When an ultrathin sheet of BiSb3Se2Te4 [Cm] (2 layers) is calculated with r2SCAN+D3(BJ), the calculated bandgap is 0.6 eV.

We ran DFT-PBE on PbHfS3 (010) [Pnma] (7.6 Å film) and found that its surface energy is 0.4 J/m2.

We ran r2SCAN+D4 on a La_{Mg} center in ordered Mg0.25Zn0.75O [P3m1] (1 in 4) (remark: doubtful: it includes the strain energy of another functional's geometry) and found that its energy of substitution is 0.6 eV.

We ran DFT-r2SCAN on the (110) surface of Ru2FeSn [Fm-3m] (6.5 Å film) and found that its density of states within about 0.2 eV of the Fermi energy is 0.819 states/eV per atom, its spin polarization P close to the Fermi level is 8.53 % and its largest local magnetic moment (spin contribution) is 3.289 μ_B.